Calculated properties

transition-state theory on r2SCAN+rVV10 predicts that the reaction [C6H6N]* + ZrCl4 → Cl* + [C6H6N]ZrCl3 at a full inhibitor layer of aniline (bound by aniline + OH* → C6H6N* + H2O; 4.2 per nm²) on amorphous HfO2 with 6.7 OH per nm² (1.19 nm² cell, gas at 10 Pa) (remark: not checked against measurements; one patch of a glass that a learned potential made; with estimated vibrations) has a log10 of the net turnover frequency in s⁻¹ at 150 °C, neglecting competing reactions of -9.3, a log10 of the net turnover frequency in s⁻¹ at 250 °C, neglecting competing reactions of -7.7 and a log10 of the net turnover frequency in s⁻¹ at 350 °C, neglecting competing reactions of -6.6.
transition-state theory on rev-vdW-DF2//r2SCAN+rVV10 predicts that the reaction O-H* + MoO2Cl2 → O-MoO2Cl* + HCl at a full inhibitor layer of butylphosphonic acid (bound by BuPO3H2 → PC4H10O3* + H*; 2.8 per nm²), less one molecule per cell, on wz-CoO(0001) with 5.7 bridging OH nm⁻², as a model of the native oxide on cobalt (1.40 nm² cell, gas at 10 Pa) (remark: not checked against measurements; this method nearly closes the oxide's gap; with estimated vibrations) has a log10 of the net turnover frequency in s⁻¹ at 250 °C, neglecting competing reactions of 4.2, a log10 of the net turnover frequency in s⁻¹ at 400 °C, neglecting competing reactions of 4.2 and a log10 of the net turnover frequency in s⁻¹ at 550 °C, neglecting competing reactions of 4.1.
transition-state theory on optB88-vdW//r2SCAN+rVV10 predicts that the reaction HfCp(OMe)3 → C8H13HfO3* + H* (by C-H scission; HfCp(OMe)3 = (cyclopentadienyl)trimethoxohafnium) at a full inhibitor layer of aniline (bound by aniline → C6H6N* + ½ H2; 2.7 per nm²) on bare W(110) (1.48 nm² cell, gas at 10 Pa) (remark: not checked against measurements; assumes that the H is carried off; with estimated vibrations) has a log10 of the net turnover frequency in s⁻¹ at 150 °C, neglecting competing reactions of -8.9, a log10 of the net turnover frequency in s⁻¹ at 250 °C, neglecting competing reactions of -8.6 and a log10 of the net turnover frequency in s⁻¹ at 350 °C, neglecting competing reactions of -8.4.
transition-state theory on r2SCAN+rVV10 gives the reaction [C2H5O]* + Ru(tmm)(CO)3 → [C2H5O]Ru(tmm)(CO)2* + CO (Ru(tmm)(CO)3 = tricarbonyl(trimethylenemethane)ruthenium) at a full inhibitor layer of ethanol (bound by EtOH → C2H5O* + ½ H2; 5.9 per nm²), less one molecule per cell, on bare Mo(110) surface (1.54 nm² cell, gas at 10 Pa) (remark: not checked against measurements; a lower path may exist; from a constrained structure, not a true saddle; the reference layer relaxed to a lower form; the top may be a constrained point on the way into the layer; with estimated vibrations) a log10 of the net turnover frequency in s⁻¹ at 150 °C, neglecting competing reactions of -6.1, a log10 of the net turnover frequency in s⁻¹ at 250 °C, neglecting competing reactions of -5.4 and a log10 of the net turnover frequency in s⁻¹ at 350 °C, neglecting competing reactions of -5.0.
transition-state theory on rev-vdW-DF2//r2SCAN+rVV10 gives the reaction O-H* + InMe3 → O-InMe2* + CH4 (InMe3 = trimethylindium) at a full inhibitor layer of (dimethylamino)trimethylsilane (bound by SiMe3(NMe2) + H* → SiC3H9* + C2H7N; 2.7 per nm²) on a-Al2O3 slab with 7.2 surface OH per nm² (1.11 nm² cell, gas at 10 Pa) (remark: not checked against measurements; from a constrained structure, not a true saddle; one patch of a glass that a learned potential made; the separated products may be too high; the slab has a lower form; with estimated vibrations) a log10 of the net turnover frequency in s⁻¹ at 150 °C, neglecting competing reactions of -8.3, a log10 of the net turnover frequency in s⁻¹ at 250 °C, neglecting competing reactions of -6.9 and a log10 of the net turnover frequency in s⁻¹ at 350 °C, neglecting competing reactions of -5.9.
transition-state theory on rev-vdW-DF2//r2SCAN+rVV10 gives the reaction [C5H4N]* + MoO2Cl2 → Cl* + [C5H4N]MoO2Cl* at a full inhibitor layer of pyridine (bound by pyridine → C5H4N* + ½ H2; 5.2 per nm²) on bare cubic TaN(100), distorted (1.54 nm² cell, gas at 10 Pa) (remark: not checked against measurements; a higher saddle may lie on the way; from a constrained structure, not a true saddle; its electronic state is in doubt; the adsorbed precursor is ionized, so this holds only at about one per cell; the ideal slab's distortion is peculiar to this cell; the product can fall back, so it assumes a further step that takes 1 s; the reference layer relaxed to a lower form; the top is only an upper limit; the top may be a constrained point on the way into the layer; with estimated vibrations) a log10 of the net turnover frequency in s⁻¹ at 250 °C, neglecting competing reactions of -36.0, a log10 of the net turnover frequency in s⁻¹ at 400 °C, neglecting competing reactions of -31.3 and a log10 of the net turnover frequency in s⁻¹ at 550 °C, neglecting competing reactions of -28.3.
transition-state theory on rev-vdW-DF2//r2SCAN+rVV10 gives the reaction [C4H10O2Si]H* + Ru(EtCp)2 → [C4H10O2Si]Ru(EtCp)* + EtCpH (Ru(EtCp)2 = bis(ethylcyclopentadienyl)ruthenium) at a full inhibitor layer of butyltrihydroxysilane (bound by Si(nBu)(OH)3 + H* → SiC4H11O2* + H2O; 2.8 per nm²), less one molecule per cell, on amorphous SiO2 with 4.1 OH per nm² (1.45 nm² cell, gas at 10 Pa) (remark: not checked against measurements; an unconfirmed saddle; one patch of a glass that a learned potential made; the separated products may be too high; the slab has a lower form; with estimated vibrations) a log10 of the net turnover frequency in s⁻¹ at 150 °C, neglecting competing reactions of -17.8, a log10 of the net turnover frequency in s⁻¹ at 250 °C, neglecting competing reactions of -14.8 and a log10 of the net turnover frequency in s⁻¹ at 350 °C, neglecting competing reactions of -12.9.
transition-state theory on optB88-vdW//r2SCAN+rVV10 gives the reaction [C4H10O3Si]H* + RuO4 → [C4H10O3Si]ORuO2(OH)* at a full inhibitor layer of butyltrihydroxysilane (bound by Si(nBu)(OH)3 → SiC4H11O3* + ½ H2; 5.1 per nm²) on bare Ru(0001) surface (1.57 nm² cell, gas at 10 Pa) (remark: not checked against measurements; the adsorbed precursor is ionized, so this holds only at about one per cell; with estimated vibrations) a log10 of the net turnover frequency in s⁻¹ at 150 °C, neglecting competing reactions of -6.7, a log10 of the net turnover frequency in s⁻¹ at 250 °C, neglecting competing reactions of -5.6 and a log10 of the net turnover frequency in s⁻¹ at 350 °C, neglecting competing reactions of -4.7.
transition-state theory on r2SCAN+rVV10 gives the reaction Ru(EtCp)* + H2 → RuH* + EtCpH on amorphous Si3N4 with 4.3 NH2 and 4.3 NH per nm², carrying the product of N-H* + Ru(EtCp)(NC4H4) → N-Ru(EtCp)* + pyrrole (1.16 nm² cell, gas at 10 Pa) (remark: not checked against measurements; a lower path may exist; its edge-sharing tetrahedra may be unusually reactive; one patch of a glass that a learned potential made; the precursor's own reaction is doubtful; the product can fall back, so it assumes a further step that takes 1 s; the saddle covers only part of the step; the slab has a lower form; with estimated vibrations) a log10 of the net turnover frequency in s⁻¹ at 150 °C, neglecting competing reactions of -18.3, a log10 of the net turnover frequency in s⁻¹ at 250 °C, neglecting competing reactions of -17.0, a log10 of the net turnover frequency in s⁻¹ at 350 °C, neglecting competing reactions of -16.0 and a log10 of the net turnover frequency in s⁻¹ at 450 °C, neglecting competing reactions of -13.3.
transition-state theory on rev-vdW-DF2//r2SCAN+rVV10 gives the reaction [C6H6N]* + Ru(acac)2(CO)2 → acac* + [C6H6N]Ru(acac)(CO)2 (Ru(acac)2(CO)2 = bis(acetylacetonato)dicarbonylruthenium) at a full inhibitor layer of aniline (bound by aniline → C6H6N* + ½ H2; 5.4 per nm²), less one molecule per cell, on bare Cu(111) surface (1.48 nm² cell, gas at 10 Pa) (remark: not checked against measurements; a surface atom is drawn up, over an unknown barrier; an inhibitor lifts off the surface, over an unknown barrier; from a constrained structure, not a true saddle; the final products' energy is unknown; with estimated vibrations) a log10 of the net turnover frequency in s⁻¹ at 150 °C, neglecting competing reactions of -31.1, a log10 of the net turnover frequency in s⁻¹ at 250 °C, neglecting competing reactions of -25.6 and a log10 of the net turnover frequency in s⁻¹ at 350 °C, neglecting competing reactions of -21.8.
transition-state theory on rev-vdW-DF2//r2SCAN+rVV10 predicts that the reaction [C4H4N]* + Mo(CO)6 → [C4H4N]Mo(CO)5* + CO at a full inhibitor layer of pyrrole (bound by pyrrole → C4H4N* + ½ H2; 3.9 per nm²) on pristine (100) surface of TiN (1.78 nm² cell, gas at 10 Pa) (remark: not checked against measurements; an unconfirmed saddle; other bonds change too; with estimated vibrations) has a log10 of the net turnover frequency in s⁻¹ at 150 °C, neglecting competing reactions of -12.7, a log10 of the net turnover frequency in s⁻¹ at 250 °C, neglecting competing reactions of -10.6 and a log10 of the net turnover frequency in s⁻¹ at 350 °C, neglecting competing reactions of -9.2.
transition-state theory on optB88-vdW//r2SCAN+rVV10 predicts that the reaction Ru(chd)(cymene·H)* + H2 → Ru(cymene·H)(H2)* + chd on amorphous WO3 with 4.1 OH per nm² (a model of tungsten's native oxide), carrying the product of O-H* + Ru(cymene)(chd) → O-Ru(chd)(cymene·H)* (1.46 nm² cell, gas at 10 Pa) (remark: not checked against measurements; a higher saddle may lie on the way; a lower path may exist; an unconfirmed saddle; from a constrained structure, not a true saddle; one patch of a glass that a learned potential made; with estimated vibrations) has a log10 of the net turnover frequency in s⁻¹ at 150 °C, neglecting competing reactions of -9.0, a log10 of the net turnover frequency in s⁻¹ at 250 °C, neglecting competing reactions of -6.5, a log10 of the net turnover frequency in s⁻¹ at 350 °C, neglecting competing reactions of -4.7 and a log10 of the net turnover frequency in s⁻¹ at 450 °C, neglecting competing reactions of -3.5.
transition-state theory on optB88-vdW//r2SCAN+rVV10 predicts that the reaction Ru(cymene)(chd) → C16H21Ru* + H* (by C-H scission; Ru(cymene)(chd) = (1,3-cyclohexadiene)(p-cymene)ruthenium) on bare Pt(111) surface (1.07 nm² cell, gas at 10 Pa) (remark: r2SCAN+rVV10 missed its lab check on sticking probabilities; a higher saddle may lie on the way; assumes that the H is carried off; crowded by its periodic images; its electronic state is in doubt; the adsorbed molecule has a nearly broken bond) has a log10 of the net turnover frequency in s⁻¹ at 150 °C, neglecting competing reactions of 0.7, a log10 of the net turnover frequency in s⁻¹ at 250 °C, neglecting competing reactions of 3.0, a log10 of the net turnover frequency in s⁻¹ at 350 °C, neglecting competing reactions of 4.0 and a log10 of the net turnover frequency in s⁻¹ at 450 °C, neglecting competing reactions of 4.0.